1. RbW2O6(001) in Pmma: DFT (r2SCAN) workfunction 3.93 eV